DFT results

Ge-N bond-breaking reaction in wet etching of an oxidized germanium nitride surface (modeled as the cluster Ge(OH)3-NH2) by aqueous H3PO4, 3 additional explicit water molecules, 1 M etchant, associative mechanism by ωB97M-V/SMD//B3LYP-D4 (remark: this method missed its lab check) => E_el(reactant complex) − E_el(separated reactants) -77.4 kJ/mol, electronic energy ΔE of the first TS (formation of the germanium-oxygen bond) with the isolated reactants as zero -74.8 kJ/mol, E_elec rel. to isolated reactants (INT, adduct) -115.7 kJ/mol, electronic energy of the second transition state (Ge–N bond breaking) with respect to the isolated reactants -63.8 kJ/mol, E_elec(PC) rel. to isolated reactants -117.0 kJ/mol
breaking of the Ge-O bond in a cluster model of SiGe oxide, Ge(OH)3-OSiH3, on reaction with HCl in the aqueous phase, associative mechanism, 3 additional explicit waters, preformed etchant complex at 1 mol/L by ωB97M-V/SMD//B3LYP-D4 (remark: this method missed its lab check) => E_el(reactant complex) − E_el(separated reactants) -51.4 kJ/mol, electronic energy ΔE of the first TS (formation of the germanium-chlorine bond) with the isolated reactants as zero -43.6 kJ/mol, electronic energy change from the separated reactants to the first intermediate (adduct) -49.7 kJ/mol, electronic energy of the second saddle point (2 H transferred) relative to the separated-reactant asymptote -33.6 kJ/mol, electronic energy of the second reaction intermediate (adduct) measured from the reactants at infinite separation -38.3 kJ/mol, electronic energy of TS3 (Ge-O bond cleavage) relative to the separated reactants -32.4 kJ/mol
the aqueous cleavage of the In-O bond of In(OH)2(H2O)-OSn(OH)3 (a cluster model of an oxide of In, Ga, Zn or Sn, such as IGZO or ITO) by OH⁻, 3 further explicit waters, etchant at 1 mol/L, hydrolysis by ωB97M-V/SMD//B3LYP-D4 (remark: this method missed its lab check; includes the metal's uptake of water; the metal may hold too few waters; forms with a further bridge, which can be much lower, were left out) => E_el(reactant complex) − E_el(separated reactants) -218.5 kJ/mol, ΔE_elec(TS, In–O cleavage) vs. separated reactants -169.3 kJ/mol, E_elec(PC) rel. to isolated reactants -179.0 kJ/mol
aqueous cleavage of the Si-O bond of SiF3-OGe(OH)3 (a cluster model of SiGe's oxide) by water (helped by H3PO4), 3 additional explicit water molecules, 1 M etchant, associative mechanism by ωB97M-V/SMD//B3LYP-D4 (remark: this method missed its lab check) => E_el(reactant complex) − E_el(separated reactants) -40.3 kJ/mol, electronic energy ΔE of the first TS (formation of the silicon-oxygen bond) with the isolated reactants as zero -41.9 kJ/mol, electronic energy change from the separated reactants to the first intermediate (adduct) -71.3 kJ/mol, E_el(TS2, Si–O forming) − E_el(separated reactants) -45.5 kJ/mol, electronic energy of the second reaction intermediate (adduct) measured from the reactants at infinite separation -76.8 kJ/mol, ΔE‡_elec (separated reactants → TS3, Si–O bond rupture with H transfer) -36.5 kJ/mol
Si nitride Si-N bond cleavage by H3PO4 + H3O⁺ (SiF3-N(SiH3)2 cluster, water as solvent), associative mechanism, 3 additional explicit waters, preformed etchant complex at 1 mol/L by ωB97M-V/SMD//B3LYP-D4 (remark: this method missed its lab check) => E_el(reactant complex) − E_el(separated reactants) -33.5 kJ/mol, electronic energy ΔE of the first TS (formation of the silicon-oxygen bond) with the isolated reactants as zero -33.6 kJ/mol, electronic energy change from the separated reactants to the first intermediate (adduct) -49.5 kJ/mol, E_el(TS2, H transfer) − E_el(separated reactants) -20.9 kJ/mol, electronic energy of the second reaction intermediate (adduct) measured from the reactants at infinite separation -52.0 kJ/mol, electronic energy of TS3 (Si-N bond cleavage) relative to the separated reactants -28.7 kJ/mol
the aqueous oxidation of the Ga-P bond of Ga(OH)2(H2O)-PH2 (a cluster model of GaP) by H2O2 with H3O⁺, 3 further explicit waters, etchant at 1 mol/L, its parts already together, multistep oxidation by ωB97M-V/SMD//B3LYP-D4 (remark: this method missed its lab check; includes the metal's uptake of water; the metal may hold too few waters) => E_el(reactant complex) − E_el(separated reactants) -102.5 kJ/mol, electronic energy of the first intermediate relative to the separated reactants (with the bond whole and no new group other than water on the metal after the oxidant has split) -419.2 kJ/mol, E_el(TS2, H transfer) − E_el(separated reactants) -409.6 kJ/mol, electronic energy of the second intermediate relative to the separated reactants (with the bond whole and no new group other than water on the metal after the oxidant has split) -426.3 kJ/mol, third-transition-state electronic energy ΔE measured from the isolated reactants (Ga–O bond making) -402.7 kJ/mol, electronic energy of the third intermediate relative to the separated reactants (with the bond whole and a new group other than water on the metal after the oxidant has split) -431.7 kJ/mol
rupture of the Si–N bond of Si(NH2)3-NH2 (a molecular model of silicon nitride) by a water molecule aided by the H2PO4⁻ anion under aqueous conditions, 3 additional explicit water molecules, 1 M etchant, associative mechanism by ωB97M-V/SMD//B3LYP-D4 (remark: this method missed its lab check) => E_el(reactant complex) − E_el(separated reactants) -48.3 kJ/mol, electronic energy ΔE of the first TS (formation of the silicon-oxygen bond) with the isolated reactants as zero -36.6 kJ/mol, electronic energy change from the separated reactants to the first intermediate (adduct) -92.1 kJ/mol, electronic energy of the second saddle point (2 H transferred) relative to the separated-reactant asymptote -59.1 kJ/mol, electronic energy of the second reaction intermediate (adduct) measured from the reactants at infinite separation -123.0 kJ/mol, third-transition-state electronic energy ΔE measured from the isolated reactants (Si–O bond making) -52.1 kJ/mol
aqueous cleavage of the Si-C bond of SiF-CH2 at a corner of the cage Si4(CH2)6, whose other corners bear H (a cluster model of SiC) by F⁻, 3 additional explicit water molecules, 1 M etchant, associative mechanism by ωB97M-V/SMD//B3LYP-D4 (remark: this method missed its lab check) => E_el(reactant complex) − E_el(separated reactants) -26.3 kJ/mol, electronic energy ΔE of the first TS (formation of the silicon-fluorine bond) with the isolated reactants as zero 26.3 kJ/mol, E_elec rel. to isolated reactants (INT, adduct) 21.5 kJ/mol, electronic energy of TS2 (Si–C bond cleavage and 2 H transfers) relative to separated reactants 111.5 kJ/mol, E_elec(PC) rel. to isolated reactants -102.1 kJ/mol
the aqueous cleavage of the Si-N bond of Si(NHSiH3)(NH2)2-NH2 (a cluster model of silicon nitride) by HF with H3O⁺, 3 further explicit waters, etchant at 1 mol/L, its parts already together, associative path by ωB97M-V/SMD//B3LYP-D4 (remark: this method missed its lab check) => E_el(reactant complex) − E_el(separated reactants) -102.6 kJ/mol, electronic energy ΔE of the first TS (formation of the silicon-oxygen bond) with the isolated reactants as zero -98.6 kJ/mol, electronic energy change from the separated reactants to the first intermediate (adduct) -138.3 kJ/mol, electronic energy of the second saddle point (2 H transferred) relative to the separated-reactant asymptote -133.2 kJ/mol, electronic energy of the second reaction intermediate (adduct) measured from the reactants at infinite separation -161.9 kJ/mol, relative electronic energy of TS3 (transfer of 2 H, separated reactants = 0) -143.4 kJ/mol
aqueous reaction in which the HO2⁻ anion oxidizes the germanium–silicon bond of the SiGe model cluster GeH2(SiH3)-SiH3, stepwise oxidation mechanism, 2 additional explicit waters, etchant concentration 1 mol/L by ωB97M-V/SMD//B3LYP-D4 (remark: this method missed its lab check) => E_el(reactant complex) − E_el(separated reactants) -23.1 kJ/mol, electronic energy of the intermediate relative to the separated reactants (with the bond whole) -46.5 kJ/mol, electronic energy of the second transition state relative to the separated reactants (Ge-O forms, Ge-Si breaks and O-O breaks) -9.2 kJ/mol, E_elec(PC) rel. to isolated reactants -471.7 kJ/mol
silicon nitride wet-etch step in which aqueous HF with HCl breaks the Si-N bond of the model cluster Si(NH2)3-NHSiH3, associative mechanism, 3 additional explicit waters, preformed etchant complex at 1 mol/L by ωB97M-V/SMD//B3LYP-D4 (remark: this method missed its lab check) => E_el(reactant complex) − E_el(separated reactants) -114.2 kJ/mol, electronic energy ΔE of the first TS (formation of the silicon-fluorine bond) with the isolated reactants as zero -101.5 kJ/mol, electronic energy change from the separated reactants to the first intermediate (adduct) -204.5 kJ/mol, E_el(TS2, Si–O forming) − E_el(separated reactants) -155.9 kJ/mol, electronic energy of the second reaction intermediate (adduct) measured from the reactants at infinite separation -167.9 kJ/mol, relative electronic energy of TS3 (transfer of 2 H, separated reactants = 0) -152.8 kJ/mol
oxidation of the Si–Si bond in the silicon cluster model Si(OH)F2-SiH3 by HO2⁻ in aqueous solution, stepwise oxidation mechanism, 3 additional explicit waters, etchant concentration 1 mol/L by ωB97M-V/SMD//B3LYP-D4 (remark: this method missed its lab check) => E_el(reactant complex) − E_el(separated reactants) -89.8 kJ/mol, electronic energy of TS1 (Si–O bond formation and 2 H transfers) relative to the separated reactants -44.6 kJ/mol, E_elec rel. to isolated reactants (INT, adduct) -109.9 kJ/mol, electronic energy of the second transition state relative to the separated reactants (Si-O forms, Si-Si breaks, O-O breaks and H transfer) -72.4 kJ/mol, E_elec(PC) rel. to isolated reactants -669.4 kJ/mol